[r2SCAN+rVV10] TaK3S4 in Pnma, orthorhombic: cohesive energy with spin-orbit coupling = 4.34 eV/atom
[r2SCAN meta-GGA] titanite-type TaAlCaO5: cohesive energy with spin-orbit coupling = 6.74 eV/atom
[r2SCAN meta-GGA] OsRb6F12 in R-3, rhombohedral: cohesive energy with spin-orbit coupling = 3.68 eV/atom
[r2SCAN meta-GGA] W2K2O7 in P2_1/c, monoclinic: cohesive energy with spin-orbit coupling = 5.73 eV/atom
[r2SCAN+rVV10] NaIrH2Cl8 in C2/m: cohesive energy with spin-orbit coupling = 2.77 eV/atom
[r2SCAN+rVV10] HfLa3K3S8 in R-3m, rhombohedral: cohesive energy with spin-orbit coupling = 5.17 eV/atom
[r2SCAN+rVV10] C18H32N8O6PtS4 in P-1, triclinic: cohesive energy with spin-orbit coupling = 4.43 eV/atom
[r2SCAN meta-GGA] Na3OsN2 in P21/c: cohesive energy with spin-orbit coupling = 3.59 eV/atom